Computed values

r²SCAN on r²SCAN+rVV10 geometries run on clean Ru(0001), C atom (bonded to 2 F, and to 2 Ru of the surface) of intact adsorbed CF2, θ = 0.99 nm⁻² finished: ground-state Bader charge of C = 0.80 e, Bader atomic charge q(C) in the core-hole final state, hole charge counted = 0.18 e, increase in the adsorbate's Bader electron population with the core hole (an overestimate of the charge transfer) = 1.06
r²SCAN on r²SCAN+rVV10 geometries run on clean (110)-oriented GaAs surface, C atom (bonded to 3 H and Si; one of 3 alike) of intact adsorbed SiMe3(NMe2), θ = 0.74 nm⁻² finished: ground-state Bader charge of C = -0.74 e, Bader atomic charge q(C) in the core-hole final state, hole charge counted = -1.44 e, increase in the adsorbate's Bader electron population with the core hole (an overestimate of the charge transfer) = 0.13, range (max − min) of C 1s shifts over like atoms in the initial-state approximation = 0.21 eV
r²SCAN on r²SCAN+rVV10 geometries run on clean CoSi2(111) surface with Si–Co–Si trilayer termination, C atom (bonded to 3 H and N; one of 6 alike) of intact adsorbed HfCp(NMe2)3, θ = 0.91 nm⁻² finished: ground-state Bader charge of C = 0.27 e, Bader atomic charge q(C) in the core-hole final state, hole charge counted = -0.83 e, increase in the adsorbate's Bader electron population with the core hole (an overestimate of the charge transfer) = 0.55, range (max − min) of C 1s shifts over like atoms in the initial-state approximation = 0.11 eV
r²SCAN on r²SCAN+rVV10 geometries run on clean monoclinic HfO2(-111) slab, C atom (in C4H10N; bonded to N and 3 C) of reacted SiH2(NHtBu)2 (split into C4H12NSi (on Hf and O) and C4H10N (on Hf)), θ = 0.76 nm⁻² (remark: other products may be lower) finished: ground-state Bader charge of C = 0.45 e, Bader atomic charge q(C) in the core-hole final state, hole charge counted = -0.67 e, increase in the adsorbate's Bader electron population with the core hole (an overestimate of the charge transfer) = 0.19
r2SCAN run on alpha-alumina, C-for-Al substitution (CAl), charge -1, atom: C with 3 O at 1.50 Å and 1 Al at 2.10 Å, part of the defect finished: ground-state Bader charge of C = 0.82 e
r²SCAN on r²SCAN+rVV10 geometries run on α-cristobalite SiO2(101) with 4.9 single silanols per nm², C atom (in C3H7ClSi; bonded to 2 H, C and Si) of the adsorbed product of the step O-Si(nPr)Cl2* + H → O-Si(nPr)Cl* + HCl (earlier: Si(nPr)Cl3 binds at O-H and loses Cl as HCl), coverage 0.61 per nm² (remark: the product may have lower forms) finished: ground-state Bader charge of C = -0.71 e, Bader atomic charge q(C) in the core-hole final state, hole charge counted = -1.38 e, increase in the adsorbate's Bader electron population with the core hole (an overestimate of the charge transfer) = 0.10
r²SCAN on r²SCAN+rVV10 geometries run on bare RuAl(110), C atom (bonded to H and 2 C, and to Ru and Al of the surface; one of 2 alike) of intact adsorbed (benzene)(1,3-cyclohexadiene)ruthenium, coverage 1.00 per nm² (remark: partly dissociated, with a bond stretched by over 18%; at best metastable, as a reacted form is lower) finished: ground-state Bader charge of C = -0.26 e, Bader atomic charge q(C) in the core-hole final state, hole charge counted = -1.27 e, increase in the adsorbate's Bader electron population with the core hole (an overestimate of the charge transfer) = 0.82
r²SCAN on r²SCAN+rVV10 geometries run on gaseous trimethoxy(propyl)silane (Si(nPr)(OMe)3), C atom (bonded to 3 H and O; one of 3 alike), single molecule in vacuum finished: ground-state Bader charge of C = 0.50 e, Bader atomic charge q(C) in the core-hole final state, hole charge counted = -0.57 e, range (max − min) of C 1s shifts over like atoms in the initial-state approximation = 0.20 eV
r²SCAN on r²SCAN+rVV10 geometries run on (111)-oriented TiN with O on every N site of the next growth layer and H attached to one of every three such O atoms, C atom (bonded to 3 H and Al; one of 3 alike) of intact adsorbed AlMe3, θ = 1.08 nm⁻² (remark: an idealized termination) finished: ground-state Bader charge of C = -0.71 e
r²SCAN on r²SCAN+rVV10 geometries run on bare TiSi2 (001) substrate (C54 phase), C atom (bonded to H, 2 C and Pt, and to Ti of the surface) of intact adsorbed Pt(MeCp)Me3, θ = 0.64 nm⁻² (remark: the thin slab distorts; the surface is metastable, as it has a lower form; partly dissociated, with a bond stretched by over 18%; at best metastable, as a reacted form is lower) finished: ground-state Bader charge of C = -0.18 e, Bader atomic charge q(C) in the core-hole final state, hole charge counted = -1.17 e, increase in the adsorbate's Bader electron population with the core hole (an overestimate of the charge transfer) = 0.81
r²SCAN on r²SCAN+rVV10 geometries run on OH/H-terminated Si(100)-(2×1) (one of each per dimer, all OH on the same side of the dimer row), C atom (in C7H6O; bonded to 3 C) of reacted benzaldehyde (inserted into a surface Si-Si bond), θ = 0.85 nm⁻² (remark: other products may be lower) finished: ground-state Bader charge of C = -0.09 e, Bader atomic charge q(C) in the core-hole final state, hole charge counted = -1.22 e, increase in the adsorbate's Bader electron population with the core hole (an overestimate of the charge transfer) = 0.19
r²SCAN on r²SCAN+rVV10 geometries run on clean Rh(111), C atom (in C4H13NSi2; bonded to 3 H and Si; one of 4 alike) of reacted SiMe3(NHSiMe3) (split into C4H13NSi2 (on Rh) and 2 × CH3 (on Rh)), θ = 1.01 nm⁻² (remark: other products may be lower) finished: ground-state Bader charge of C = -0.81 e, range (max − min) of C 1s shifts over like atoms in the initial-state approximation = 0.31 eV
r²SCAN on r²SCAN+rVV10 geometries run on clean Cu(111), C atom (bonded to 3 H and C) of intact adsorbed MeCHO, θ = 1.14 nm⁻² (remark: the hole is probably overscreened in this small cell; a charge-transfer final state, so the main line may lie higher) finished: Bader atomic charge q(C) in the core-hole final state, hole charge counted = -1.10 e, increase in the adsorbate's Bader electron population with the core hole (an overestimate of the charge transfer) = 0.69
r²SCAN on r²SCAN+rVV10 geometries run on clean monoclinic ZrO2(-111) slab, C atom (bonded to 3 H and C; one of 4 alike) of intact adsorbed Hf(NEtMe)4, θ = 0.75 nm⁻² finished: ground-state Bader charge of C = 0.02 e, Bader atomic charge q(C) in the core-hole final state, hole charge counted = -1.09 e, increase in the adsorbate's Bader electron population with the core hole (an overestimate of the charge transfer) = 0.15, range (max − min) of C 1s shifts over like atoms in the initial-state approximation = 0.22 eV
r²SCAN on r²SCAN+rVV10 geometries run on clean Mo(110), C atom (in C3H7Si; bonded to 2 H, C and Si) of reacted Si(nPr)Cl3 (split into C3H7Si (on Mo) and 3 × Cl (on Mo)), θ = 0.89 nm⁻² (remark: other products may be lower) finished: ground-state Bader charge of C = -0.72 e, Bader atomic charge q(C) in the core-hole final state, hole charge counted = -1.34 e, increase in the adsorbate's Bader electron population with the core hole (an overestimate of the charge transfer) = 0.85
r²SCAN on r²SCAN+rVV10 geometries run on InGaZnO4 (amorphous, 6.9 surface OH per nm²), C atom (bonded to 3 H and N; one of 4 alike) of intact adsorbed SiMe2(NMe2)2, θ = 0.86 nm⁻² (remark: one small patch, and a learned potential made the glass; the surface is metastable, as it has a lower form; a bond of the surface opens) finished: ground-state Bader charge of C = 0.33 e, Bader atomic charge q(C) in the core-hole final state, hole charge counted = -0.78 e, increase in the adsorbate's Bader electron population with the core hole (an overestimate of the charge transfer) = 0.09, range (max − min) of C 1s shifts over like atoms in the initial-state approximation = 0.27 eV